DFT results

MgAuIn (F-43m) / DFT-PBEsol / shear modulus of elasticity: 22 GPa / E: 60 GPa